Computed values

compound	system	theory	remark	¹³⁹La isotropic hyperfine coupling constant [MHz]	¹³⁹La dipolar hyperfine term A$_{dip}$ (A∥ = A$_{iso}$ + 2A_dip) [MHz]
hexagonal lanthanum oxide	Si substituting for La (Si$_{\mathrm{La}}$), charge 0, spin 1/2, about Cs symmetry, nucleus: La with 7 O at 2.33 to 2.76 Å, 3.86 Å from the atom with the most spin, mean of 2 alike	r2SCAN on HSE06 geometries	hardly checked against measurements for such a metal; this charge is never the stable one; probably depends on the cell's size; the orbital term is left out, and may be large; the isotropic part lacks core polarization	21.8	-0.40